DFT results

* MoO2(CH3C(O)CHC(CH2)O)(acac) adsorbed on Mo(321), acac: acetylacetonate: rev-vdW-DF2 shortest bond from adsorbate Mo to surface Mo 2.62 Å, shortest bond from adsorbate C to surface Mo 2.23 Å, shortest bond from adsorbate H to surface Mo 2.06 Å, shortest bond from adsorbate O to surface Mo 1.93 Å, longest C-C bond length within the adsorbate 1.52 Å, longest Mo-O bond length within the adsorbate 2.16 Å